tetragonal Ni1 Si1 Th1 [No. 109], (110) slab, slab thickness = 5.7 Å by r2SCAN => work function 3.5 eV
monoclinic Li2 Pb1 S2 Se2 Sn1 [No. 5], P dopant on a S site, 1/8 substitution by r2SCAN => net spin magnetic moment per cell 1 μ_B, maximum spin magnetic moment on a single atom 0.424 μ_B
monoclinic Mg1 Pb4 S5 [No. 12], Sb dopant on a Pb site (site 1 of 2), 1/12 substitution by PBEsol => energy of substitution 1.2 eV
orthorhombic Ba3 Ca1 Sr2 [No. 65], (100) slab, slab thickness = 16.6 Å by HSE06 (remark: doubtful) => DOS near EF (about ±0.2 eV) 1.086 states/eV per atom
monoclinic O5 Si1 Ti1 Zn1 [No. 9], In dopant on a Zn site, 1/4 substitution by PBEsol => net spin magnetic moment per cell 0.926 μ_B, maximum spin magnetic moment on a single atom 0.253 μ_B
tetragonal Ag3 Au4 Pd1 [No. 139] by vdW-DF-cx (remark: doubtful: it includes the strain energy of another functional's geometry) => heat of formation -0.1 eV atom⁻¹
monoclinic Hf2 Se8 Ta1 Ti1 [No. 12], Te dopant on a Se site (next to 1 Hf and 2 Ta), 1/24 substitution by r2SCAN+D3(BJ)+SOC => DOS near EF (about ±0.4 eV) 0.357 states/eV per atom
Sc2Ru3Ni [R-3m], Zr substituting for Sc, 1 in 8 by PBEsol => DOS near EF (about ±0.4 eV) 0.867 states/eV per atom
tetragonal Al4 Ni1 Rh3 [No. 123] by vdW-DF-C09 => DOS near EF (about ±0.4 eV) 0.366 states/eV per atom
monoclinic Cd1 Fe2 Mn2 Ta1 [No. 5] by PBEsol => calculated density 11.12 g/cm³, average nearest-neighbor distance 2.499 Å, average distance from Fe to its 6 nearest neighbors 2.393 Å, average distance from Mn to its 6 nearest neighbors 2.381 Å
Ge2 H3 Si10, 2D sheet, bromine replacing the outermost hydrogen by r2SCAN => EA 4.7 eV
Be2MgZnGe4N8 [Pm] by PBEsol (remark: doubtful: two programs disagree under PBEsol) => heat of formation -0.5 eV atom⁻¹
cassiterite (SnO2), Co dopant on a Sn site, 1/8 substitution by HSE06 => theoretical largest gap near EF 1.539 eV, theoretical HOMO-LUMO energy gap ΔEHL 1.539 eV, net spin magnetic moment per cell 1 μ_B, maximum spin magnetic moment on a single atom 1.142 μ_B [expt.: undoped SnO2 (rutile, P42/mnm): band gap = 3.5 eV]
orthorhombic Ga1 In1 O4 Sr1 [No. 74] by LDA (remark: doubtful: it includes the strain energy of another functional's geometry) => heat of formation -2.3 eV atom⁻¹
tetragonal Cr1 N2 Ta2 W1 [No. 99] by PBEsol => DOS near EF (about ±0.4 eV) 0.305 states/eV per atom, Voigt–Reuss–Hill shear modulus 188.3 GPa, Hill-averaged Young's modulus 476.0 GPa, E_mix (ref. TaCrN and TaWN, both P4/nmm) -9.034 meV per atom, Voigt-Reuss-Hill Poisson ratio ν_VRH 0.264, longitudinal sound speed in the polycrystalline material 6.252 km s⁻¹
orthorhombic Ag2 Co1 Cu1 [No. 25] by PBEsol => incompressibility 146 GPa
monoclinic ordered W0.5Mo0.5Si0.5Ge1.5 [No. 8], (010) slab, slab thickness = 9.8 Å by HSEsol => work function 5.0 eV
rhombohedral F12 Pb1 Pd2 Sn1 [No. 166] by r2SCAN => theoretical band-gap energy 1.3 eV
InGaAs2 [I-42d], (110) surface, 8.3 Å film by HSE06 => theoretical band-gap energy 1.7 eV [expt.: Ga0.5In0.5As (alloy): band gap = 0.8 eV (polycrystal, 100 K, direct, n = 5e16 to 2.5e18 cm-3, photoconductivity)]
monoclinic C3 Si1 Ta3 Ti1 [No. 8], neutral Ti-on-Ta antisite (site 3 of 3), supercell size: 24 atoms, reference: pure elements by r2SCAN (remark: doubtful: it includes the strain energy of another functional's geometry) => formation enthalpy -0.6 eV
monoclinic Al2 As1 In3 N4 [No. 8] by r2SCAN => cell length a 6.098 Å, lattice constant b 3.520 Å, lattice constant c 14.72 Å
monoclinic As2 Sb2 Te3 [No. 6] by rev-vdW-DF2 => heat of formation 0.0 eV atom⁻¹
Na3LuCl6 [R-3], neutral Lu-on-Na antisite (site 1 of 2), 30-atom cell by optPBE-vdW (remark: doubtful: the moment doesn't fit the electron count, so bands are partly filled on this k-mesh) => net spin magnetic moment per cell 1.875 μ_B, maximum spin magnetic moment on a single atom 0.589 μ_B
trigonal Ba3 Fe1 O6 Sb2 [No. 164] by r2SCAN (remark: not the ground state) => cell length a 5.834 Å, lattice constant c 6.950 Å, calculated density 6.544 g/cm³, average nearest-neighbor distance 2.235 Å, minimum distance between any two atoms 2.040 Å